Computed values

When As at a substitutional site (As_W) (14-fold site) in cubic wolfram (W) (space group No. 223) (1 in 32) is calculated with optB88-vdW, the density of states N(E) averaged over approximately EF ± 0.4 eV is 0.482 states/eV per atom. We ran HSE06 on substitutional Zr on the vanadium site (Zr_V) in tetragonal Ti2V2GeSi (space group No. 99) (1 in 8) and found that its density of states N(E) averaged over approximately EF ± 0.4 eV is 0.460 states/eV per atom. When the tetragonal NpOS (100) surface (space group No. 129) (9.4 Å film) is calculated with r2SCAN, the magnetic moment per atom is 1.00 μ_B/atom. When orthorhombic YIrZn (space group No. 63) is calculated with r2SCAN, the unit-cell parameter a is 4.132 Å, the lattice constant b is 9.885 Å and the c-axis lattice parameter is 5.536 Å.